1. SiO2/Si0.75Ge0.25(001) strained to Si, Si dangling bond (backed by two Si and one Ge, a centre of the Pb family) with added O near the interface, 0.9 Å deep in Si0.75Ge0.25, measured from interface 1: HISS (remark: one site in one model; shallow levels aren't counted; a lower structure may be missing; the passivant also bonds to other atoms; includes a wider rearrangement of the stack; its rebonding leaves an atom further out short of a bond) q(E_F = E_VBM), Si0.75Ge0.25 1 e, stable defect charge state at E_F = E_C of Si0.75Ge0.25 0.00 e